Computed values

α-cesium lead iodide (space group Pm3̄m), at 3 GPa; GW (G₀W₀@PBE); calculated band gap: 1.70 eV
In3AlSb2As2 (space group C2), -0.8% biaxial strain in the (100) plane; HSE; calculated band gap: 0.64 eV
CdSnO₂ (space group P4mm); vdW-DF-C09 (remark: doubtful: it relaxed to a cell whose proportions differ from the given one's by over 8%); calculated band gap: 0.61 eV
tungsten disulfide (space group R3̄m); DFT-LDA; calculated band gap: 0.00 eV; vs observed: WS2 (2H): band gap = 1.4 eV (indirect, bulk)
platinum ditelluride, freestanding sheet, +2.25% uniaxial strain along a shortest lattice vector, other dimensions held; GGA-PBEsol; calculated band gap: 0.67 eV
In5AlAs6 (space group Cm), on the lattice of In5AlSb6; AM05; calculated band gap: 0.00 eV
scandium chloride (space group R3̄), on the lattice of FeCl3; HSEsol; calculated band gap: 4.71 eV
Sc₃BPb (space group Pm3̄m), +3% shear strain between [110] and [001]; WC; calculated band gap: 0.00 eV